Compound & System & Theory & Remark & ¹⁷O NMR quadrupolar coupling parameter C_Q [MHz] \\
\hline
a-InGaZnO4 (cooling rate 270 K/ps) & O atom (bonded to 1 In, 1 Ga and 2 Zn; 2.49 Å from the defect) at interstitial H (charge +1; as a hydroxyl; nearest metals Ga at 2.4 Å, Zn at 2.4 Å, Zn at 2.6 Å, Zn at 2.9 Å and Zn at 3.2 Å) & LAK on r2SCAN geometries & such values missed their lab check; a learned potential made the glass & 2.38 \\